Sn4(C2O4)(PO4)2 (space group P21/c), (011) surface, ending in O over SnO, P and SnO, from the bulk band edges by DFT-r2SCAN → IP 6.6 eV
ZnBeSe2 (space group Pmc21), (010) surface, ending in Se over Be, from the bulk band edges by DFT-HSE06 → IP 6.3 eV